Calculated properties

Compound	System	Theory	Remark	Result
initially bare Si(100), with buckled dimers (p(2×2)), after adsorbing 6.8 I per nm²	reaction HI(g) → I(surface) + 1/2 H2(g), 1.18 nm² cell	RPBE//r2SCAN+rVV10	r2SCAN+rVV10 missed its lab check on metals	integral reaction energy at this coverage, averaged from zero coverage -1.26 eV
1.6 O per nm² adsorbed on Ge(100)-(2×1) with both atoms of every dimer singly capped by Cl	reaction H2O(g) → O(surface) + H2(g), periodic surface cell, 1.28 nm² in area	rev-vdW-DF2//r2SCAN+rVV10	r2SCAN+rVV10 missed its lab check on metals; a rebuilt layer, which a real surface needn't reach	integral reaction energy at this coverage, averaged from zero coverage 0.04 eV
InP(110) surface carrying 2.7 adsorbed nitrogen atoms per nm², with no adsorbates beforehand	reaction NH3(g) → N(surface) + 3/2 H2(g), periodic surface cell, 1.47 nm² in area	HSE06//r2SCAN+rVV10	r2SCAN+rVV10 missed its lab check on metals; a rebuilt layer, which a real surface needn't reach	integral reaction energy at this coverage, averaged from zero coverage 1.40 eV
clean Pd(111) surface after uptake of 3.8 Br atoms/nm²	reaction HBr(g) → Br(surface) + 1/2 H2(g), periodic surface cell, 0.79 nm² in area	rev-vdW-DF2//r2SCAN+rVV10	r2SCAN+rVV10 missed its lab check; its electronic state is in doubt; r2SCAN+rVV10's magnetism here may be an artefact	integral reaction energy at this coverage, averaged from zero coverage -1.40 eV
initially bare Si0.5Ge0.5(100), with buckled dimers (p(2×2)), after adsorbing 6.5 Cl per nm²	reaction HCl(g) → Cl(surface) + 1/2 H2(g), 1.23 nm² cell	r2SCAN+rVV10	this method missed its lab check on metals; one random arrangement of the alloy	integral reaction energy at this coverage, averaged from zero coverage -1.57 eV
clean Mo(211) surface after uptake of 6.2 S atoms/nm²	reaction H2S(g) → S(surface) + H2(g), periodic surface cell, 0.97 nm² in area	RPBE//r2SCAN+rVV10	r2SCAN+rVV10 missed its lab check; r2SCAN+rVV10's magnetism here may be an artefact	integral reaction energy at this coverage, averaged from zero coverage -2.20 eV
β-Si3N4(10-10) with 4.5 NH2 and 4.5 NH per nm², after replacing 4.5 NH2 per nm² by Cl	reaction NH2(surface) + HCl(g) → Cl(surface) + NH3(g), periodic surface cell, 1.32 nm² in area	RPBE//r2SCAN+rVV10	not checked against measurements	integral reaction energy at this coverage, averaged from zero coverage -0.21 eV; incremental reaction energy, averaged from 3.0 per nm² up to this coverage -0.14 eV
initially bare monoclinic WO3(001), after adsorbing 0.9 HCl per nm²	reaction HCl(g) → HCl(surface, split or whole), 1.08 nm² cell	r2SCAN+rVV10	not checked against measurements	integral reaction energy at this coverage, averaged from zero coverage -0.71 eV
initially bare monoclinic HfO2 (-111) surface at a HBr coverage of 5.3 nm⁻²	reaction HBr(g) → HBr(surface, split or whole), periodic surface cell, 1.31 nm² in area	rev-vdW-DF2//r2SCAN+rVV10	not checked against measurements; a rebuilt layer, which a real surface needn't reach	incremental reaction energy, averaged from 3.1 per nm² up to this coverage -1.08 eV
HF-covered hexagonal La2O3(0001) (5.8 HF per nm², starting from the bare surface)	reaction HF(g) → HF(surface, split or whole), periodic surface cell, 1.20 nm² in area	RPBE//r2SCAN+rVV10	not checked against measurements; a rebuilt layer, which a real surface needn't reach	integral reaction energy at this coverage, averaged from zero coverage -2.03 eV; incremental reaction energy, averaged from 3.3 per nm² up to this coverage -1.91 eV
initially bare Ir(100), after adsorbing 13.6 N per nm²	reaction 1/2 N2(g) → N(surface), 1.18 nm² cell	r2SCAN+rVV10	this method missed its lab check; a rebuilt layer, which a real surface needn't reach	integral reaction energy at this coverage, averaged from zero coverage 0.28 eV; incremental reaction energy, averaged from 10.2 per nm² up to this coverage 1.07 eV
rearranged bare monoclinic ZrO2(001) after replacement of 2.8 O/nm² with 2 Br each	reaction O(surface) + Br2(g) → 2 Br(surface) + 1/2 O2(g), periodic surface cell, 1.07 nm² in area	RPBE//r2SCAN+rVV10	not checked against measurements; a rebuilt layer, which a real surface needn't reach	integral reaction energy at this coverage, averaged from zero coverage 0.49 eV
initially bare Au(100), after adsorbing 3.0 Cl per nm²	reaction 1/2 Cl2(g) → Cl(surface), 1.34 nm² cell	rev-vdW-DF2//r2SCAN+rVV10	r2SCAN+rVV10 missed its lab check	integral reaction energy at this coverage, averaged from zero coverage -1.31 eV; incremental reaction energy, averaged from 0.7 per nm² up to this coverage -1.31 eV
GaN(10-10) surface carrying 12.2 adsorbed chlorine atoms per nm², with no adsorbates beforehand	reaction Cl(g) → Cl(surface), periodic surface cell, 0.99 nm² in area	HSE06//r2SCAN+rVV10	not checked against measurements; a rebuilt layer, which a real surface needn't reach	integral reaction energy at this coverage, averaged from zero coverage -2.53 eV
GaAs(110) surface carrying 2.2 adsorbed oxygen atoms per nm², with no adsorbates beforehand	reaction H2O(g) → O(surface) + H2(g), periodic surface cell, 1.35 nm² in area	HSE06//r2SCAN+rVV10	r2SCAN+rVV10 missed its lab check on metals; a rebuilt layer, which a real surface needn't reach	integral reaction energy at this coverage, averaged from zero coverage 0.26 eV
hydroxylated β-Ga2O3(010) (5.8 terminal and 5.8 bridging OH/nm²) after adsorption of 5.8 HF/nm²	reaction HF(g) → HF(surface, split or whole), periodic surface cell, 1.37 nm² in area	rev-vdW-DF2//r2SCAN+rVV10	not checked against measurements; the starting surface has a lower form	integral reaction energy at this coverage, averaged from zero coverage -1.12 eV; incremental reaction energy, averaged from 4.4 per nm² up to this coverage -1.02 eV